HfSi (11-20) in P6_3/mmc, No. 194, film 3.7 angstroms in thickness | PBE | specific surface energy 1.45 J/m^2
PtSnTe4 (100) in C2/m, No. 12, film 5.5 angstroms in thickness | PBEsol | specific surface energy 0.15 J/m^2
In3Pd2 (0001) in P-3m1, No. 164, film 16.9 angstroms in thickness | LDA (remark: doubtful: it includes the strain energy of another functional's geometry) | specific surface energy 1.17 J/m^2
galena (PbS), (110)-oriented surface, film 4.2 angstroms in thickness | PET-MAD-S 1.6 (machine-learned potential) | specific surface energy 0.22 J/m^2
NaNO2 (100) in Imm2, No. 44, film 7.1 angstroms in thickness | SevenNet-0 (machine-learned potential) | specific surface energy 0.23 J/m^2
ordered Hf0.5Zr0.5O2 (010) in P2_1/m, No. 11, film 3.6 angstroms in thickness | LAK (remark: doubtful: it includes the strain energy of another functional's geometry) | specific surface energy 1.10 J/m^2
BiTl (110) in F-43m, No. 216, film 4.8 angstroms in thickness | PET-OMat-S (machine-learned potential) | specific surface energy 0.15 J/m^2
MoW2Si6 (001) in C222, No. 21, film 19.8 angstroms in thickness | revPBE (remark: doubtful: it includes the strain energy of another functional's geometry) | specific surface energy 1.91 J/m^2
rock-salt CsCl in Fm-3m, (001) surface, 6.9 Å film | PET-OMAD-S (machine-learned potential) | specific surface energy 0.08 J/m^2
MoTiN2 (11-20) in P-6m2, No. 187, film 7.0 angstroms in thickness | RPBE | specific surface energy 1.26 J/m^2
Cd2HgS2Se in Cm, (010) surface, 6.2 Å film | PBE (remark: doubtful: it includes the strain energy of another functional's geometry) | specific surface energy 0.34 J/m^2
TaYBa2O6 (110) in Fm-3m, No. 225, film 6.0 angstroms in thickness | r²SCAN (remark: doubtful: it includes the strain energy of another functional's geometry) | specific surface energy 1.40 J/m^2
HfCo2Si2 (100) in I4/mmm, No. 139, film 3.7 angstroms in thickness | PBE (remark: doubtful: it includes the strain energy of another functional's geometry) | specific surface energy 2.31 J/m^2
Li2TaNbO6 in R-3, (11-20) surface, 5.2 Å film | SevenNet-0 (machine-learned potential) | specific surface energy 0.75 J/m^2
NbAs (100) in I4_1md, No. 109, film 3.4 angstroms in thickness | SCAN (remark: doubtful: it includes the strain energy of another functional's geometry) | specific surface energy 1.84 J/m^2
3R-InCuO2 (11-20), film 8.3 angstroms in thickness | PET-MAD-S 1.6 (machine-learned potential) | specific surface energy 1.09 J/m^2